DFT results

strontium pyroborate (Sr2B2O5) (space group P21/c), (0 0 1)-oriented surface; the study of adsorption in HSE06+D4 (starting from r²SCAN's structures); energy of adsorption of H2O from the D4-corrected HSE06 hybrid functional -0.68 eV; energy of adsorption of NH3 from the D4-corrected HSE06 hybrid functional -0.60 eV; H2O adsorption energy minus NH3 adsorption energy using HSE06 with Grimme's D4 dispersion correction -0.08 eV
Ba3SrTa2O9 (space group P-3m1), (0001) surface, on: cation; r2SCAN; Ead of NH3 on a metal(loid) cation -0.87 eV
Cu1 Mg6 Pt5 (space group P2/m); RPBE; RPBE-calculated adsorption energy E_ads for CO -1.056 eV
Mg2 Y13 (space group P-1); r2SCAN; formation energy 0.03 eV/atom